Computed values

DFT (r2SCAN) predicts that P substituting for Te (site 4 of 4) in Sn4AsTe7 (P-3m1) (1 in 21) (remark: doubtful: it includes the strain energy of another functional's geometry) has a substitutional energy of 0.72 eV.

hybrid DFT (HSE06) predicts that a Na-on-La substitution (site 1 of 2) in cubic La2O3 (on 1 of 16 sublattice sites) (remark: doubtful: it includes the strain energy of another functional's geometry) has a substitutional energy of 10.37 eV.

r2SCAN+rVV10 gives a P-on-Te substitution (site 1 of 2) in CsRbAg2ZrTe4 (P2, #3) (on 1 of 16 sublattice sites) (remark: doubtful: it includes the strain energy of another functional's geometry) a substitutional energy of 1.73 eV.

hybrid DFT (HSE06) gives a K-on-Na substitution in NaBH3 (P-1, #2) (on 1 of 12 sublattice sites) a substitutional energy of -0.11 eV.

hybrid DFT (HSE06) gives Pd substituting for Ir (14-fold site) in Zr3Ir4 (R-3) (1 in 16) (remark: doubtful: it includes the strain energy of another functional's geometry) a substitutional energy of -0.42 eV.

DFT-PBEsol predicts that an As-on-S substitution (site 2 of 6) in Pb3Cd5S6Te2 (Cm, #8) (on 1 of 12 sublattice sites) has a substitutional energy of 1.93 eV.

PET-MAD-S 1.6 (machine-learned potential) gives S substituting for Sb (site 2 of 3) in In4Ga3Sb7 (R3) (1 in 14) a substitutional energy of -0.17 eV.

r2SCAN+D3(BJ) predicts that a Cl-on-Se substitution (site 1 of 3) in La8Ge3Se5 (R-3m, #166) (on 1 of 10 sublattice sites) (remark: doubtful: it includes the strain energy of another functional's geometry) has a substitutional energy of 0.49 eV.

MACE-MPA-0 (machine-learned potential) predicts that a Pt-on-Ge substitution (site 2 of 2) in Pd2Ge (P31m, #157) (on 1 of 9 sublattice sites) has a substitutional energy of 1.65 eV.

PET-OMat-S (machine-learned potential) predicts that a Hf-on-Ti substitution (next to 2 Al and 10 Ti) in Ti8Al (I4/mmm, #139) (on 1 of 24 sublattice sites) has a substitutional energy of 0.19 eV.

DFT (LDA) gives a Ti-on-Co substitution in L21 Co2FeAl (on 1 of 16 sublattice sites) (remark: doubtful: it includes the strain energy of another functional's geometry) a substitutional energy of 0.53 eV.

MACE-MPA-0 (machine-learned potential) gives Te substituting for Cu in stannite Cu2CdSnS4 (I-42m) (1 in 8) a substitutional energy of 2.01 eV.

DFT (r2SCAN) predicts that a Se-on-O substitution in delafossite AgAlO2 (R-3m, #166) (on 1 of 26 sublattice sites) has a substitutional energy of 5.34 eV.

mBEEF gives a Sb-on-S substitution (site 3 of 4) in ordered PtSSe0.75Te0.25 (Pm, #6) (on 1 of 8 sublattice sites) (remark: doubtful: it includes the strain energy of another functional's geometry) a substitutional energy of 0.28 eV.

GAM predicts that Ge substituting for Al in CoAl2S4 (I41/amd) (1 in 8) (remark: not the ground state) has a substitutional energy of 1.11 eV.

DFT (r2SCAN) predicts that Li substituting for Pd in Y2RhPd (P4/mmm) (1 in 8) has a substitutional energy of 1.77 eV.